Computed values

We ran GGA-PBEsol on Co1 Fe7 (space group #10) and found that its electronic density of states near the Fermi level (within about 0.2 eV) is 0.722 states/eV per atom, its DOS spin polarization near EF is 20.04 % and its maximum site-projected spin moment is 2.511 μ_B.
When Al1 Cd1 (space group #227) is calculated with GGA-PBE (remark: doubtful), the electronic density of states near the Fermi level (within about 0.2 eV) is 0.354 states/eV per atom.
When Nd2 Ni1 O4 (space group #139) is calculated with GGA-PBE (remark: doubtful), the electronic density of states near the Fermi level (within about 0.2 eV) is 1.547 states/eV per atom.
When Nb2 O6 Sn1 Sr1 (space group #123) is calculated with GGA-PBEsol, the electronic density of states near the Fermi level (within about 0.2 eV) is 0.342 states/eV per atom.
When As1 F1 Ir1 (space group #156) (at 2 GPa) is calculated with r2SCAN+rVV10, the electronic density of states near the Fermi level (within about 0.2 eV) is 0.953 states/eV per atom and the mean carrier speed at the Fermi energy is 2.236 10⁵ m/s.
We ran GGA-PBEsol on TiGeSi (space group C2/c) (+1.5% uniaxial strain along [100]) and found that its electronic density of states near the Fermi level (within about 0.2 eV) is 0.364 states/eV per atom.
When a sheet of ordered NbSe0.5Te1.5 (+0.8% uniaxial strain along a shortest lattice vector) is calculated with GGA-PBEsol, the electronic density of states near the Fermi level (within about 0.2 eV) is 0.904 states/eV per atom, the strain energy per atom is 0.086 meV/atom and the 2D uniaxial stress σ (positive in tension) is 0.359 N/m.
When Ta2ZrC3 (space group I4/mmm) (on the lattice of Hf2ZrC3) is calculated with rSCAN, the electronic density of states near the Fermi level (within about 0.2 eV) is 0.303 states/eV per atom.
We ran PW91 on CuO (space group P42/mmc) (+1.5% shear strain between [110] and [001]) and found that its electronic density of states near the Fermi level (within about 0.2 eV) is 0.563 states/eV per atom and its mean carrier speed at the Fermi energy is 2.916 10⁵ m/s.
We ran optB88-vdW on Bi2 Ni3 Sn2 (space group #12) and found that its electronic density of states near the Fermi level (within about 0.2 eV) is 0.534 states/eV per atom.
When Co4 Fe3 Ni1 (space group #38) is calculated with GGA-PBEsol, the electronic density of states near the Fermi level (within about 0.2 eV) is 1.013 states/eV per atom, the DOS spin polarization near EF is -52.66 % and the maximum site-projected spin moment is 2.444 μ_B.
When PtSb (space group P63/mmc) (started as wurtzite) is calculated with r²SCAN (remark: doubtful), the electronic density of states near the Fermi level (within about 0.2 eV) is 0.598 states/eV per atom and the mean carrier speed at the Fermi energy is 7.330 10⁵ m/s.
We ran GGA-PBE on Mo (space group Fm-3m) and found that its electronic density of states near the Fermi level (within about 0.2 eV) is 1.250 states/eV per atom and its mean carrier speed at the Fermi energy is 5.503 10⁵ m/s.
When Al2 Cr1 Fe1 Ge2 (space group #115) is calculated with TPSS, the electronic density of states near the Fermi level (within about 0.2 eV) is 0.383 states/eV per atom, the DOS spin polarization near EF is -28.50 % and the maximum site-projected spin moment is 1.812 μ_B.
When Sb2SC (space group P63/mmc) is calculated with LAK, the electronic density of states near the Fermi level (within about 0.2 eV) is 0.205 states/eV per atom.
When Pd1 Si1 (space group #221) (at 1.5 GPa) is calculated with r²SCAN, the electronic density of states near the Fermi level (within about 0.2 eV) is 0.306 states/eV per atom and the mean carrier speed at the Fermi energy is 10.05 10⁵ m/s.
We ran rSCAN on As4 Ga1 In4 P1 (space group #107) and found that its electronic density of states near the Fermi level (within about 0.2 eV) is 0.520 states/eV per atom.
When BeCo (space group Pm-3m) is calculated with LDA, the electronic density of states near the Fermi level (within about 0.2 eV) is 0.925 states/eV per atom, the mean carrier speed at the Fermi energy is 3.576 10⁵ m/s, the DOS spin polarization near EF is -39.04 % and the maximum site-projected spin moment is 0.346 μ_B.
When In4 Pd3 Sn1 (space group #99) is calculated with rev-vdW-DF2 (remark: doubtful), the electronic density of states near the Fermi level (within about 0.2 eV) is 0.395 states/eV per atom.
When Ge1 O3 Zn1 (space group #160) is calculated with rev-vdW-DF2, the electronic density of states near the Fermi level (within about 0.2 eV) is 0.150 states/eV per atom.
When Co6 Nb1 W1 (space group #123) (+3.6% biaxial strain in the (001) plane) is calculated with GGA-PBEsol, the electronic density of states near the Fermi level (within about 0.2 eV) is 1.095 states/eV per atom, the strain energy per atom is 36.43 meV/atom and the average in-plane normal stress (+ tensile, − compressive) is 13.39 GPa.
We ran GGA-PBE on Ga2 S3 (space group #167) (on the lattice of In2S3) (remark: doubtful) and found that its electronic density of states near the Fermi level (within about 0.2 eV) is 0.033 states/eV per atom.
We ran GGA-PBEsol on C1 Ta1 (space group #189) (on the lattice of TaN) and found that its electronic density of states near the Fermi level (within about 0.2 eV) is 0.665 states/eV per atom.
We ran GGA-PBE on AuAg3Sn4 (space group C2/m) (on the lattice of AuCu3Sn4) and found that its electronic density of states near the Fermi level (within about 0.2 eV) is 0.312 states/eV per atom.